Task: estimate the transition-state theory on rev-vdW-DF2//r²SCAN+rVV10 (no better than guessing on published processes) result for the initial uptake of MoCl5 with no inhibitor on TiN(111), with a full layer of NH in the places of the next N versus amorphous SiO2 with 4.1 OH per nm² (10 Pa precursor partial pressure) (remark: this method missed its lab check on sticking probabilities; first steps on ideal surfaces, not a film's selectivity; one patch of a glass that a learned potential made; the slab has a lower form; this approach missed its lab check on selectivity; uptake on NH-covered TiN may be too high; uptake on SiO2 may be too low).
Answer: log10 of the uptake rate on NH-covered TiN over that on SiO2 (250 °C) 2 and log10 of the uptake rate on NH-covered TiN over that on SiO2 (550 °C) -0.2